Q: What does GGA-PBEsol give for Li2CdSiSe2Te2 (Fmm2) (remark: doubtful)?
A: The static relative permittivity is 9.6.

Task: estimate the optB88-vdW result for MgRhPdGa (F-43m).
Answer: computed band gap E_g 0.00 eV

Task: estimate the r²SCAN result for ordered Sr0.5Ca1.5GeO4 (Pm).
Answer: volume per atom 12.2 Å^3/atom

Q: What does PET-OMAD-S (machine-learned potential) give for ZnInAlSeS3 (P1)?
A: The aggregate shear-wave velocity V_S is 2.409 km s⁻¹ and the Θ_D (elastic) is 280.9 K.

Q: What does GGA-PBEsol give for Co2AgAl (P3m1) (+1% uniaxial strain along [1-100]) (remark: without LO-TO splitting)?
A: The ω_max(Γ) is 326 cm^-1.

Task: estimate the r²SCAN result for Tl2HSeBr (P21/m) (under biaxial strain of +1.2% in the (001) plane) (remark: without LO-TO splitting).
Answer: ω_max(Γ) 2346 cm^-1

Task: estimate the GGA-PBEsol result for NaLi2Sb (R3m).
Answer: G_Hill 14.00 GPa, Young's modulus E in the Hill approximation 33.46 GPa, C11 65.96 GPa, C12 11.33 GPa and C13 2.11 GPa

Q: What does SCAN+rVV10 give for LiZrPtGa (F-43m) (under biaxial strain of +1.5% in the (001) plane)?
A: The volume per atom is 15.5 Å^3/atom.

Q: What does WC give for TaCo2B4 (Immm)?
A: The computed band gap E_g is 0.00 eV.

Q: What does GGA-PBEsol give for Zn4Si (Im-3m)?
A: The bulk modulus B is 67 GPa.

Q: What does r²SCAN give for BaSr2Pb3S6 (C2/m)?
A: The static relative permittivity is 34.3.

Task: estimate the GGA-PBEsol result for TiNb5N6 (R32).
Answer: volume per atom 10.5 Å^3/atom